Calculated properties

Formula & Space group & System & Functional & Remark & Result \\
\hline
monolayer SiGeSeTe adopting the SnS structure, with Si and Te located above Ge and Se & - & undistorted form, lattice and atoms fully relaxed & r²SCAN+rVV10 & not checked against measurements; the gap closes away from the polar form, so it's sensitive to the k-mesh & energy relative to the polar form 108.04 meV per 4-atom cell \\
silicon-I & - & (Liᵢ–Au_{Si}) defect complex, total magnetic moment 3 μB for q = +1 and 2 μB for q = 0 & r2SCAN & the spin is unsure; a lower electronic state was found; from an extrapolated curve; such barriers missed their lab check, and real ones can be far lower & classical capture barrier from the configuration-coordinate curves (electron capture at charge +1) 1.32 eV; classical capture barrier from the configuration-coordinate curves (hole capture at charge 0) 0.00 eV \\
surface reaction SiH₃F(a) → SiH₂F(a) + H(a) on the Si termination of HfSi(210) (unit cell axes b < c < a) & - & - & harmonic transition-state theory on rev-vdW-DF2 & this method missed its lab check on barriers & log10 of the forward rate constant in s⁻¹ (200 °C) 10.9; log10 of the forward rate constant in s⁻¹ (300 °C) 11.4; log10 of the forward rate constant in s⁻¹ (400 °C) 11.7; log10 of the backward rate constant in s⁻¹ (300 °C, per site at unit coverages) 12.3; log10 of the reaction probability per collision from the gas (300 °C) 0.0 \\
amorphous In-Zn oxide (In:Zn = 1:2) & - & O atom (bonded to 1 In and 3 Zn; 3.25 Å from the defect) at interstitial H (charge +1; as a hydroxyl; nearest metals Zn at 2.3 Å, Zn at 2.4 Å, Zn at 2.6 Å, Zn at 2.6 Å and Zn at 2.6 Å) & HSE06 on r²SCAN geometries & such values missed their lab check; a learned potential made the glass; the sign means little, as η is near 1 & quadrupole coupling C_Q of ¹⁷O 1.45 MHz \\
Sr- and Nb-codoped o-Hf₀.₅Zr₀.₅O₂ (Pca2₁), Sr at 6.25% and Nb at 12.5% of the cation sublattice & - & stress-free, Hf₁₃Zr₁₃Nb₄Sr₂O₆₄ SQS supercell, one configuration & r2SCAN & not checked against measurements & lattice constant a 5.288 Å; lattice constant b 5.065 Å; lattice constant c 5.119 Å \\
gaseous Mo(C4H6) & - & name: (butadiene)molybdenum & G0W0@ωB97X-D3(BJ)//ωB97X-D3(BJ) & not checked against measurements; a ground state's spin is unsure & binding energy of occupied level 1 (counted from the highest, with levels of like energy grouped) 5.8 eV; binding energy of occupied level 2 (counted from the highest, with levels of like energy grouped) 6.6 eV; binding energy of occupied level 3 (counted from the highest, with levels of like energy grouped) 7.1 eV; binding energy of occupied level 4 (counted from the highest, with levels of like energy grouped) 7.8 eV; binding energy of occupied level 5 (counted from the highest, with levels of like energy grouped) 8.2 eV; binding energy of occupied level 6 (counted from the highest, with levels of like energy grouped) 9.1 eV \\
4H-silicon carbide & - & (Ti_{Si}–C_{Si}) defect complex, 4H polytype, charge -1, spin 1/2, on the quasi-cubic site of Si and the quasi-cubic site of Si, about C1 symmetry, nucleus: C with 3 Si at 1.84 to 1.85 Å and 1 Ti at 2.10 Å, 2.1 Å from the atom with the most spin & HSE06 & - & isotropic ¹³C hyperfine coupling a -11.1 MHz; axial ¹³C hyperfine coupling b (A∥ = a + 2b) 0.77 MHz; net spin on the atom (in its Voronoi cell) 0.005 electrons; net s spin on the atom (in its PAW sphere) -0.002 electrons; net p spin on the atom (in its PAW sphere) -0.008 electrons \\
amorphous In-Ga-Zn oxide (In:Ga:Zn = 1:3:2) & - & Zn atom (neighbours O at 1.90, 1.95, 1.96 and 2.05 Å; nearest metal Ga at 2.79 Å; 2.31 Å from the defect) at an O vacancy (charge +2; the missing O was bonded to 1 In, 2 Ga and 1 Zn; nearest metals In at 2.1 Å, Zn at 2.3 Å, Ga at 2.4 Å, Ga at 2.4 Å and In at 2.8 Å) & LAK ΔSCF on r²SCAN geometries & not checked against measurements; a learned potential made the glass; without the cell's charged background, about 0.2 eV higher per unit of positive charge & core-level Zn 2p binding-energy shift (relative to its element's mean in the defect-free film) -0.01 eV \\
bare In0.5Ga0.5As(110) & - & Xe atom (no bond to the surface) of reacted XeF2 (split into Xe (with no bond to the surface), F (on Ga) and F (on As)), coverage 0.69 per nm² & PBEsol ΔSCF on r²SCAN+rVV10 geometries & its lab check passed, but had no case like this; the alloy is an ordered stand-in; other products may be lower & core-level Xe 3d5/2 binding energy (from the vacuum level of the adsorbate-free surface, calibrated to one measured line) 675.08 eV \\
β-Si₃N₄(0001) with NH₂ and NH coverages of 6.0 and 6.0 nm⁻² & - & etch step (*N)SiF3 + Cl2(g) → *NCl + SiClF3(g) (Cl2 breaking the last Si-N back bond; once the site has reacted with 2 HF; the site also has a dative bond), supercell cross-section 1.50 nm² & r²SCAN+rVV10 & this method missed its lab check on barriers; a higher saddle may lie on the way; a lower path may exist; other bonds change too; the by-product is still bonded; the reference surface relaxed to a lower form & reverse barrier (from the adsorbed products) 1.44 eV \\
α-stannous oxide & P4/nmm, no. 129 & (V_{O}–In_{Sn}) defect complex, defect charge of -1 & r2SCAN & such values missed their lab check & initial-state O 1s binding-energy shift from the perfect crystal (mean over 2 atoms 2.2 Å from the defect's centre) -0.29 eV; initial-state O 1s binding-energy shift from the perfect crystal (one atom 3.0 Å from the defect's centre) -0.36 eV; initial-state O 1s binding-energy shift from the perfect crystal (mean over 2 atoms 3.6 Å from the defect's centre) -0.14 eV; initial-state O 1s binding-energy shift from the perfect crystal (mean over 2 atoms 4.0 Å from the defect's centre) -0.24 eV \\
monoclinic hafnium dioxide & - & (Cuᵢ–Ca_{Hf}) defect complex, charge -3, atom: Cu with 4 O at 1.97 to 2.42 Å, 4 Hf at 2.56 to 2.81 Å and 1 Ca at 2.58 Å, part of the defect & r2SCAN & - & Bader charge of Cu (ground state) -0.04 e \\
amorphous form of Ga₂O₃ & - & O atom (bonded to 3 Ga; 2.57 Å from the defect) at an O vacancy (charge +2; the missing O was bonded to 3 Ga; nearest metals Ga at 2.3 Å, Ga at 2.3 Å, Ga at 2.5 Å, Ga at 3.1 Å and Ga at 3.1 Å) & HSE06 on r²SCAN geometries & such values missed their lab check; a learned potential made the glass & quadrupole coupling C_Q of ¹⁷O 6.43 MHz \\
Ru(0001), with a quarter layer of O in hcp hollows (2×2) & - & C atom (in C6H5S; bonded to H and 2 C, and to Ru of the surface; C-C 1.44 to 1.45 Å, C-surface Ru 2.20 Å; one of 3 alike) of reacted PhSH (split into C6H5S (on O and Ru) and H (on Ru)), coverage 0.99 per nm² & r²SCAN ΔSCF on r²SCAN+rVV10 geometries & not checked against measurements; other products may be lower & core-level C 1s binding-energy shift (relative to C bonded to H and 2 C in gaseous PhSH, a mean over 3 such atoms, after adding the adsorbate-free surface's work function) -1.19 eV; initial-state part of the C 1s shift (relative to C bonded to H and 2 C in gaseous PhSH, a mean over 3 such atoms, after adding the adsorbate-free surface's work function) 1.53 eV; final-state (screening) part of the C 1s shift (relative to C bonded to H and 2 C in gaseous PhSH, a mean over 3 such atoms, after adding the adsorbate-free surface's work function) -2.72 eV \\
gaseous SiCl3(hfac) & - & name: trichloro(hexafluoroacetylacetonato)silane & binary-encounter-Bethe (BEB) theory on G0W0 levels//ωB97X-D3(BJ) & not checked against measurements & total electron-impact ionization cross section at 12 eV 0.106 Å²; total electron-impact ionization cross section at 15 eV 1.70 Å²; total electron-impact ionization cross section at 20 eV 6.59 Å²; total electron-impact ionization cross section at 30 eV 15.7 Å²; total electron-impact ionization cross section at 50 eV 25.0 Å²; total electron-impact ionization cross section at 70 eV 28.2 Å² \\
orthorhombic SBT & Cmc2₁, no. 36 & Ce_{Ta} & DD-RSH-CAM & not checked against measurements & highest stable charge 1 e; lowest stable charge -1 e \\
m-zirconium oxide & - & Os_{Zr}, charge 0, spin 1, about C1 symmetry, nucleus: Zr with 7 O at 2.05 to 2.26 Å, 3.19 Å from the atom with the most spin & HSE06 & - & net spin on the atom (in its Voronoi cell) 0.002 electrons; net s spin on the atom (in its PAW sphere) 0.003 electrons; net p spin on the atom (in its PAW sphere) 0.001 electrons \\
scission of surface-bound RhCl(PF₃)₂ into surface-bound RhCl(PF₃) and PF₃ on Rh(111) predosed with Al to 11.4 atoms/nm² & - & cell cross-section 1.57 nm^2 & rev-vdW-DF2 & this method missed its lab check on clean surfaces' barriers; the surface itself rearranges; counts from the reactant's rearranged layer; the top may be too high, as its layer is in a higher form than the reactant's; the search may have missed a lower arrangement of the layer & energy of the transition state relative to the gas-phase reactant -3.39 eV \\
a-InGaZnO (In:Ga:Zn = 1:2:1) & - & O atom (bonded to 2 Ga and 1 Zn; 3.32 Å from the defect) at interstitial H (charge +1; as a hydroxyl; nearest metals Ga at 2.5 Å, Zn at 2.5 Å, Zn at 2.6 Å, In at 2.8 Å and Ga at 3.0 Å) & r2SCAN & such values missed their lab check; a learned potential made the glass & quadrupole coupling C_Q of ¹⁷O 4.81 MHz; field-gradient asymmetry η 0.11 \\
amorphous In-Ga oxide (In:Ga = 2:1) & - & In atom (with a share of the trapped electrons; neighbours O at 2.14, 2.29, 2.37 and 2.49 Å; H at 2.03 Å; nearest metal Ga at 2.77 Å; 1.65 Å from the defect) at an O vacancy holding one H (charge -1; as H on metal; the missing O was bonded to 1 In and 2 Ga; nearest metals In at 1.7 Å, Ga at 1.9 Å, Ga at 2.4 Å, In at 3.2 Å and Ga at 3.4 Å) & LAK on r²SCAN geometries & such values missed their lab check, which had only other elements; a learned potential made the glass; it may ionize in a larger cell; metals trap two of the electrons, and in HSE06 such forms are almost never as stable as charge +1 & quadrupole coupling C_Q of ¹¹⁵In -246 MHz; field-gradient asymmetry η 0.77 \\
amorphous Ga-Zn mixed oxide with a molar Ga-to-Zn ratio of 1:5 & - & O atom (bonded to 4 Zn; 2.80 Å from the defect) at an O vacancy with one H 2.4 Å away (charge -1; as H on metal; the missing O was bonded to 4 Zn; the metals nearest to the vacant site are Zn at 1.6 Å, Zn at 1.6 Å, Zn at 1.8 Å, Zn at 2.3 Å and Zn at 3.2 Å) & LAK on r²SCAN geometries & such values missed their lab check; a learned potential made the glass; the structure isn't a minimum in HSE06; it may ionize in a larger cell; metals trap two of the electrons, and in HSE06 such forms are almost never as stable as charge +1 & quadrupole coupling C_Q of ¹⁷O -2.21 MHz \\
amorphous In-Zn mixed oxide with a molar In-to-Zn ratio of 1:1 & - & Zn atom (neighbours O at 1.96, 1.99, 1.99 and 2.08 Å; nearest metal Zn at 2.94 Å; 2.26 Å from the defect) at an O vacancy (charge +2; the missing O was bonded to 2 In and 2 Zn; nearest metals In at 2.2 Å, Zn at 2.3 Å, Zn at 2.5 Å, In at 2.7 Å and Zn at 2.9 Å) & r2SCAN & such values missed their lab check; a learned potential made the glass; includes a lasting rearrangement of the glass & quadrupole coupling C_Q of ⁶⁷Zn 18.1 MHz; field-gradient asymmetry η 0.53 \\
F-covered α-cristobalite SiO₂(101) (F coverage = 4.9 nm⁻²) & - & surface Si atom (bonded to 3 O, and to N of the adsorbate; 1.8 Å below the adsorbate-free surface's top heavy atom) beside reacted ZrCp(NMe2)3 (split into C9H17FN2Zr (with F from the slab, with no bond to the surface) and C2H6N (on Si)), surface coverage 0.61 nm⁻² & r²SCAN ΔSCF on r²SCAN+rVV10 geometries & its lab check passed, but had no case like this; other products may be lower & core-level Si 2p3/2 binding energy (from the vacuum level of the adsorbate-free surface, calibrated to one measured line) 108.78 eV; core-level Si 2p3/2 binding-energy shift (relative to the substrate's own line) -1.00 eV; initial-state part of the Si 2p3/2 shift (relative to the substrate's own line) -0.73 eV; final-state (screening) part of the Si 2p3/2 shift (relative to the substrate's own line) -0.27 eV \\
amorphous HfO₂/amorphous In₃GaZn₂O₈ heterostructure & - & Hf atom (bonded to 5 O at 1.99 to 2.18 Å and 1 Zn at 3.06 Å; 2.0 Å from the defect's centre; at the interface) at an O vacancy (charge 0; 0.1 Å into the amorphous HfO2 from the interface) in a stack & r²SCAN ΔSCF on HSE06 geometries & atoms' shifts narrowly missed their lab check; one small model of the interface; the frozen core made Hf's shifts 21% too large in test molecules & core-level Hf 4f binding-energy shift (relative to the same atom without the defect) -0.21 eV \\
a-In-Ga-Sn-O (In:Ga:Sn = 4:1:1) containing an H_i defect & - & avg. over sites & r2SCAN & a learned potential made the glass; not checked against measurements; in r2SCAN it would probably ionise first at most sites & lowest single-hop barrier (charge -1, H moves among the metals) 0.78 eV \\
reaction Sc(Me-amd)3* → Sc(Me-amd)2* + Me-amd* on Al/Sc-terminated Al3Sc(111) precovered with 6.9 H per nm² & - & 2.03 nm² cell, Me-amd: N,N'-dimethylacetamidinate & harmonic transition-state theory on RPBE//rev-vdW-DF2 & the layer rearranges into a higher form than its reference, and a lower one may exist; the search may have missed a lower arrangement of the layer; may be too fast, as any rise to the separated fragments isn't counted; the reactant is unbound in this method, so this means little & log10 of the forward rate constant in s⁻¹ (200 °C) 12.8; log10 of the forward rate constant in s⁻¹ (300 °C) 12.8; log10 of the forward rate constant in s⁻¹ (400 °C) 12.8 \\
AlH2(MeCp) adsorbed on Al-terminated D023-ZrAl3(110) & - & - & optB88-vdW//rev-vdW-DF2 & the same calculation in rev-vdW-DF2 missed its lab check & adsorption energy (negative if bound) -2.56 eV; formation energy (against Al(s), CH4(g) and H2(g)) 4.37 eV \\
surface Ni(CO)₄ splitting into Ni(CO)₃ and CO, all adsorbed, on Ni/Si-terminated NiSi(111) precovered with 2.6 N(CH₃)₂ per nm² & - & cell cross-section 1.16 nm^2 & harmonic transition-state theory on RPBE//rev-vdW-DF2 & the layer rearranges into a higher form than its reference, and a lower one may exist; may be too fast, as any rise to the separated fragments isn't counted; the reactant is unbound in this method, so this means little & log10 of the forward rate constant in s⁻¹ (200 °C) -9.8; log10 of the forward rate constant in s⁻¹ (300 °C) -6.4; log10 of the forward rate constant in s⁻¹ (400 °C) -4.0 \\
[Sc(H₂PO₄)(H₂O)₅]2+ = [Sc(HPO₄)(H₂O)₅]+ + H+ (aqueous) & - & ligand, in any protonation state: phosphate & ωB97M-V/C-PCM//B3LYP-D4 with no outer waters and a literature proton hydration energy & the same calculation in ωB97M-V/SMD missed its lab check & pKa at 25 °C -2.8 \\
bare W(110) & - & surface W atom (bonded to 10 W, and to Zn of the adsorbate; level with the adsorbate-free surface's top heavy atom; one of 3 alike) beside intact adsorbed ZnEt2, coverage 0.88 per nm² & RPBE ΔSCF on r²SCAN+rVV10 geometries & its lab check passed, but had no case like this; at best metastable, as a reacted form is lower & core-level W 4f7/2 binding energy (from the Fermi level, calibrated to one measured line) 31.16 eV; core-level W 4f7/2 binding-energy shift (relative to the substrate's own line) -0.23 eV \\
aqueous cleavage of the Ge-O bond of Ge(GeH3)3-OH (a cluster model of germanium) by OH⁻ & - & 3 additional explicit water molecules, 1 M etchant, associative mechanism & LC-ωPBE-D3(BJ)/SMD//B3LYP-D4 & this method missed its lab check; no saddle was found, so a constrained structure stands in for it & Gibbs energy of the first transition state relative to the separated reactants (Ge-O forms, 25 °C) 40.4 kJ/mol \\
a-SiO₂ with OH:Si = 1:6 (Si₃₆O₇₅H₆ cell) & - & reaction Si-OH + CH3OH → Si-OCH3 + H2O of one molecule with one Si-OH bond, single reaction site chosen for low E_product, 1.62 Å bond, first shell of attacked Si: 4 O, of leaving O: 1 H and 1 Si, θ(Si–O–H) = 115° & rev-vdW-DF2 on r²SCAN+rVV10 geometries & not checked against measurements; the glass is a bond-switching model & energy of the molecule beside the bond before it reacts (relative to the free gas and the empty glass) -0.60 eV \\